Simulation summary

Q: What does optB86b-vdW give for tetragonal Ta3RhPt2 in P4/mmm, no. 123?
A: The density of states within about 0.4 eV of the Fermi level is 0.660 states/eV per atom.

Q: What does r2SCAN+D3(BJ) give for orthorhombic Nb3TeSe in Fmm2, no. 42?
A: The energy of mixing from Nb3Te2 and Nb3Se2 in the I4/mmm structure is 4.614 meV/atom.